Simulation summary

## LaAg2Pb2 (I4/mmm)
HSE06 results
DOS near EF (about ±0.4 eV): 0.255 states/eV per atom

## HfV2MoN2 (No. 44)
r2SCAN results
DOS near EF (about ±0.4 eV): 0.589 states/eV per atom

## TiP-type MoC
PBEsol results
DOS near EF (about ±0.4 eV): 0.391 states/eV per atom

## Ca4Pt4ZnCd (No. 59), 2:2 superlattice
r2SCAN results
DOS near EF (about ±0.4 eV): 0.376 states/eV per atom